When orthorhombic KLaHf2O6 (#38) (initial space group Amm2) is calculated with r2SCAN, the atomic volume is 13.7 Å3/atom.
We ran PBEsol on hexagonal Mn4HgGaC2 (#187) (magnetic moments reversed on every other (11-20) plane) and found that its density of electronic states g(E) within roughly 0.4 eV on either side of the Fermi level is 0.800 states/eV per atom, its largest atomic spin magnetic moment is 1.840 Bohr magnetons and its ΔE vs. FM start is 90.03 meV per Mn atom.